* near-interface V_N, SiO<sub>2</sub> on the polar faces of Al<sub>0.25</sub>Ga<sub>0.75</sub>N, 5.9 Å into the Al<sub>0.25</sub>Ga<sub>0.75</sub>N from interface 2 (N-face (000-1) Al<sub>0.25</sub>Ga<sub>0.75</sub>N against SiO<sub>2</sub>), site bonded to 2 Al + 2 Ga: HISS (remark: one site in one model; a metastable level in HSE06; not converged with the cell's size; an unsure charge correction; the same calculation in HSE06 missed its lab check) transition level above valence band of Al0.25Ga0.75N (+3/+2) 1.49 eV, transition level above valence band of Al0.25Ga0.75N (+2/+1) 1.52 eV
* V_N near the Al<sub>2</sub>O<sub>3</sub>/Al<sub>0.25</sub>Ga<sub>0.75</sub>N(0001) interface, depth 3.5 Å in Al<sub>0.25</sub>Ga<sub>0.75</sub>N, interface 2 = N-polar (000-1) Al<sub>0.25</sub>Ga<sub>0.75</sub>N meeting Al<sub>2</sub>O<sub>3</sub>, 4 Ga nearest neighbours: DFT-r2SCAN (remark: one site in one model; the same calculation in HSE06 missed its lab check) transition level above valence band of Al0.25Ga0.75N (+1/-1) 2.71 eV
* N-vacancy–2H complex near the interface of a Si<sub>3</sub>N<sub>4</sub> overlayer on the polar Al<sub>0.25</sub>Ga<sub>0.75</sub>N faces, interface 1: metal-face Al<sub>0.25</sub>Ga<sub>0.75</sub>N(0001)/Si<sub>3</sub>N<sub>4</sub>, 1.4 Å into Al<sub>0.25</sub>Ga<sub>0.75</sub>N: DFT-r2SCAN (remark: one site in one model; one charge is only metastable; its depth differs with its charge; the same calculation in HSE06 missed its lab check) transition level above valence band of Al0.25Ga0.75N (+1/0) 3.06 eV